DFT results

- reaction of RhClI2 with HI to form RhI3 and HCl in the gas phase: ωB97X-D3(BJ) (remark: a ground state's spin is unsure) reaction entropy change ΔS at 298 K and a pressure of 1 bar -16.4 J/(mol K), vibrational zero-point term in Δ_rH 2.4 kJ mol⁻¹
- the gas-phase protolysis Hf(N(CH3)2)3Cp + HCl → Hf(N(CH3)2)2CpCl + HN(CH3)2: ωB97X-D3(BJ) reaction entropy change ΔS at 298 K and a pressure of 1 bar 22.6 J/(mol K), vibrational zero-point term in Δ_rH 16.4 kJ mol⁻¹
- the gas-phase ligand exchange HfI4 + GeH4 → HfHI3 + GeH3I: ωB97X-D3(BJ) reaction entropy change ΔS at 298 K and a pressure of 1 bar 38.0 J/(mol K), vibrational zero-point term in Δ_rH -0.6 kJ mol⁻¹
- gas-phase insertion reaction of SiHCl with In(CH3)3 giving In(SiHClCH3)(CH3)2: ωB97X-D3(BJ) reaction entropy change ΔS at 298 K and a pressure of 1 bar -158.1 J/(mol K), vibrational zero-point term in Δ_rH 13.4 kJ mol⁻¹
- gas-phase reaction Pd(PF3)4 → Pd(PF3)3 + PF3: PBE0-D3(BJ) (remark: not checked against measurements) molar reaction entropy Δ_rS_m at 298 K and 1 bar 193 J/(mol K)
- gas-phase insertion reaction of SiF2 with RhCl3 giving Rh(SiClF2)Cl2: ωB97X-D3(BJ) (remark: a ground state's spin is unsure) reaction entropy change ΔS at 298 K and a pressure of 1 bar -151.5 J/(mol K), vibrational zero-point term in Δ_rH 8.1 kJ mol⁻¹
- vapor-phase oxidative addition (OA) step CoCl2 + SiH2Cl2 → Co(SiH2Cl)Cl3: ωB97X-D3(BJ) (remark: a species has a lower, rearranged form; a species is a high-lying sextet, not what would really form) reaction entropy change ΔS at 298 K and a pressure of 1 bar -116.2 J/(mol K), vibrational zero-point term in Δ_rH -3.4 kJ mol⁻¹
- reaction of Ga(C2H5)(CH3O)2 with CH3OH to form Ga(CH3O)3 and C2H6 in the gas phase: ωB97X-D3(BJ) reaction entropy change ΔS at 298 K and a pressure of 1 bar -10.9 J/(mol K), vibrational zero-point term in Δ_rH 0.3 kJ mol⁻¹